DFT results

* SiO2 in a low-density amorphous state, one CO2 molecule, at one cell's bottleneck, in a ring of 9 Si and 9 O atoms, centred 2.81 Å from the nearest atom of the undisturbed glass, closest contact O to O 2.72 Å, at the transition state: r²SCAN+rVV10 (remark: the glass is a bond-switching model) maximum guest harmonic frequency in the frozen-host approximation 2410 1/cm, 2nd highest harmonic frequency from the guest-only partial Hessian 1350 1/cm, 3rd highest harmonic vibrational wavenumber of the guest in the rigid glass 640 1/cm, 4th highest harmonic frequency from the guest-only partial Hessian 640 1/cm, 5th highest harmonic frequency from the guest-only partial Hessian 200 1/cm, 6th highest harmonic frequency from the guest-only partial Hessian 90 1/cm